ZnIn3AsTe4 (P1) was studied in PBEsol+D3, where its hole effective mass (harmonic mean over directions) equals 0.144 mₑ.